Simulation summary

According to DFT-r2SCAN, Mn1 Mo1 N2 (space group P63/mmc) has a formation energy from the elements of -0.6 eV atom⁻¹.